DFT results

| compound | system | method | remark | thermodynamic charge-state transition energy (+3/+1) measured from the valence band top of 4H-SiC [eV] | thermodynamic charge-state transition energy (+2/+1) measured from the valence band top of 4H-SiC [eV] |
|---|---|---|---|---|---|
| H-decorated V_O near the interface of SiO₂ on the polar faces of 4H-polytype SiC | d = 5.0 Å into a-SiO₂ from interface 1, 4H-SiC(0001) Si face / a-SiO₂ | HSE06 hybrid DFT | one site in one model; one charge is only metastable; the passivant doesn't stay bonded at the defect; its depth differs with its charge; this method missed its lab check | -0.83 | -1.95 |